Calculated properties

According to r2SCAN-D4//ωB97X-D3(BJ), the addition reaction MoO2Br2 + SiH2Cl2 → MoO(SiH2ClO)Br2Cl in the gas phase (remark: not checked against measurements) has a 298 K reaction enthalpy of -24.1 kJ mol⁻¹. According to PBE0-D3(BJ), the gas-phase reaction GaH2(NH2) → GaH + NH3 (remark: not checked against measurements) has a ΔH_298K for the reaction of 114.1 kJ mol⁻¹ and a ΔS_rxn at 298 K and 1 bar of 128 J/(mol K). At the ωB97M-V//ωB97X-D3(BJ) level, the ligand-exchange pathway from TiBr4 + SiH2Cl2 to TiBr3Cl + SiH2BrCl in the gas phase (remark: not checked against measurements) shows a 298 K reaction enthalpy of 4.6 kJ mol⁻¹, a ΔG of reaction at 100 °C and 1 bar of -3.3 kJ mol⁻¹, a ΔG of reaction at 200 °C and 1 bar of -5.7 kJ mol⁻¹, a ΔG of reaction at 300 °C and 1 bar of -8.2 kJ mol⁻¹ and a ΔG of reaction at 400 °C and 1 bar of -10.6 kJ mol⁻¹. At the r2SCAN+rVV10//PBE0-D3(BJ) level, the gas-phase reaction Al(CH2CHCH2)(N(CH3)2)2 → AlH(CH2CHCH2)(N(CH3)2) + CH3NCH2 (remark: not checked against measurements) shows a ΔH_298K of reaction of 169.8 kJ mol⁻¹. At the PBE0-D3(BJ)//ωB97X-D3(BJ) level, the gas-phase reaction Hf(CH3)2Cp2 + HOSiH2OSiH2OH → Hf(OSiH2OSiH2OH)(CH3)2Cp + CpH (second reactant: a molecular model of a pair of neighbouring silanols; surface modeled: silica) (remark: not checked against measurements; the new group bends back onto the metal, which a surface may not allow) shows a 298 K reaction enthalpy of -14.0 kJ mol⁻¹. At the CCSD(T)//PBE0-D3(BJ) level, the gas-phase reaction AlH2(SiH3) → AlH + SiH4 (remark: not checked against measurements) shows a ΔH_298K for the reaction of 107.3 kJ mol⁻¹. At the r2SCAN-D4//ωB97X-D3(BJ) level, the gas-phase protolysis ScBr3 + HI → ScBr2I + HBr (remark: the same calculation in ωB97M-V missed its lab check on transition metals' reaction enthalpies) shows a 298 K reaction enthalpy of 11.9 kJ mol⁻¹. According to ωB97M(2)//PBE0-D3(BJ), the gas-phase reaction Al(EtCp)Cl2 → Al(EtCp)Cl + Cl (remark: not checked against measurements) has a ΔH_298K of reaction of 473.3 kJ mol⁻¹. At the rev-vdW-DF2//PBE0-D3(BJ) level, the gas-phase reaction Al(N(CH3)2)2(MeCp) → Al(MeCp) + CH3N(CH3)N(CH3)CH3 (remark: not checked against measurements) shows a ΔH_298K of reaction of 239.4 kJ mol⁻¹. According to PBE0-D3(BJ)//ωB97X-D3(BJ), the gas-phase ligand exchange TiF4 + Al(C2H5)3 → Ti(C2H5)F3 + Al(C2H5)2F (remark: not checked against measurements) has a 298 K reaction enthalpy of -20.5 kJ mol⁻¹. At the PBE0-D3(BJ)//ωB97X-D3(BJ) level, gas-phase abstraction from SiHCl3 by OH to form SiCl3 and H2O shows a 298 K reaction enthalpy of -113.1 kJ mol⁻¹. According to PBE0-D3(BJ), the gas-phase reaction cyclo[CH2CH2CH2CHCH] → cyclo[CH2CH2CHCHCH] + H (remark: not checked against measurements) has a ΔH_298K of reaction of 331.0 kJ mol⁻¹ and a ΔS_rxn (298 K, 1 bar) of 116 J/(mol K). At the ωB97M-V//ωB97X-D3(BJ) level, the gas-phase silylation MoO2Br2 + SiH4 → MoO2(SiH3)Br + HBr (remark: not checked against measurements; a species has a lower, rearranged form) shows a 298 K reaction enthalpy of 110.5 kJ mol⁻¹, a ΔG of reaction at 100 °C and 1 bar of 103.2 kJ mol⁻¹, a ΔG of reaction at 200 °C and 1 bar of 101.1 kJ mol⁻¹, a ΔG of reaction at 300 °C and 1 bar of 99.0 kJ mol⁻¹ and a ΔG of reaction at 400 °C and 1 bar of 96.7 kJ mol⁻¹. At the r2SCAN-D4//PBE0-D3(BJ) level, the gas-phase reaction ZnH2 + H2O → ZnH(OH) + H2 (remark: not checked against measurements) shows a ΔH_298K for the reaction of -44.5 kJ mol⁻¹. At the optB88-vdW//PBE0-D3(BJ) level, the gas-phase reaction Al(CH3CH(CH3)O)I2 → Al(CH3)I2 + CH3CHO (remark: not checked against measurements) shows a ΔH_298K of reaction of 153.5 kJ mol⁻¹. At the RPBE//PBE0-D3(BJ) level, the gas-phase reaction Ir(EtCp)(chd) → Ir(cyclo[C(CH2)CHCHCHCH])(chd) + CH3 (chd: 1,3-cyclohexadiene) (remark: not checked against measurements) shows a ΔH_298K of reaction of 278.2 kJ mol⁻¹.